initially bare GaN(10-10), after adsorbing 6.1 HBr per nm², 0.99 nm² cell
functional: r²SCAN+rVV10
remark: from a provisional projection
mean ICOHP per Br-Ga bond, added Br with 1 Ga neighbors: -6.45 eV
mean BO(Br–Ga) by ICOBI, added Br bonded to 1 Ga: 0.91